Calculated properties

| crystal | space group | system | theory | remark | result |
|---|---|---|---|---|---|
| InBAsBi | R3m | (11-20)-oriented surface, 4.1 Å thick film | r²SCAN | doubtful: it includes the strain energy of another functional's geometry | surface energy 0.39 J/m2 |
| AlGaSb2 | Cm | (010)-oriented surface, 8.8 Å thick film | HSE06@PBE | - | ionization potential 4.99 eV |
| Mg2PBr | R3m | (11-20)-oriented surface, 4.2 Å thick film | SCAN | - | ionization potential 5.52 eV |
| ZrHf2C3 | Immm | (010)-oriented surface, 9.3 Å thick film | PBEsol | - | mean distance to the nearest neighbour 2.266 Å; distance between the film's outermost nuclei 6.964 Å; shortest distance between two atoms 2.219 Å |
| CdMg2Se2S | Cmc2_1 | - | r²SCAN | - | density 3.761 g/cm³; mean distance to the nearest neighbour 2.504 Å; lattice constant a 12.54 Å; lattice constant b 7.262 Å; lattice constant c 6.805 Å; mean distance from Cd to its 4 nearest neighbours 2.610 Å |
| tetragonal stannous oxide | - | isolated sheet, 3 ML | PBE+D3(BJ) | - | cleavage energy 0.58 J/m2 |
| Co5Ru | P2/m | - | PBE | - | magnetic moment 1.47 μB/atom |
| GaAlIn2P2As2 | Pm | - | RPBE | - | energy of mixing from InGaPAs and InAlPAs in the Pmn21 structure 0.671 meV/atom |
| NaLiTaNbO6 | C2 | - | PBEsol | doubtful: the cell and its end members may not have kept one structure | energy of mixing from Li2TaNbO6 and Na2TaNbO6 in the C2 structure -3.119 meV/atom |
| fcc iridium | - | (110)-oriented surface, 4.1 Å thick film | r²SCAN | doubtful | density of states within about 0.2 eV of the Fermi level 1.647 states/eV per atom |
| Cd4MgSSe4 | Imm2 | (100)-oriented surface, 6.4 Å thick film | PBE+D3 | - | electron affinity 3.73 eV |
| MoReS2Te2 | Imm2 | neutral Re vacancy, 24-atom cell | optB88-vdW | - | density of states within about 0.4 eV of the Fermi level 0.414 states/eV per atom |